Simulation summary

ωB97X-D3(BJ) predicts that the reactant complex (RC) for the ligand-exchange reaction PtF6 + AlH3 → PtHF5 + AlH2F in the gas phase (triplet electronic state) has a d(Pt–F) for the bond broken by the reaction of 2.02 angstrom, a Mayer bond index of the Pt-F bond that the reaction cleaves of 0.40, a d(Al–H) for the bond broken by the reaction of 1.67 angstrom, a Mayer bond index of the Al-H bond that the reaction cleaves of 0.69, a d(Pt–H) for the bond formed by the reaction of 3.94 angstrom and a Mayer bond index of the Pt-H bond that the reaction creates of 0.00.

ωB97X-D3(BJ) predicts that gaseous PtF (name: platinum monofluoride) has a d(Pt–F) of 1.905 angstrom.